Computed values

With LDA, we obtain for BaPbZr2O6 (space group P4/mmm) (under uniaxial strain of -4.5% in the [110] direction, other dimensions fixed) a σ_uniaxial (tensile > 0) of -15.28 GPa.
Calculations on Ge5Sn3 (space group P3m1) (-3.6% uniaxial strain along [0001]) with BLYP+SOC yield a σ_uniaxial (tensile > 0) of -3.283 GPa.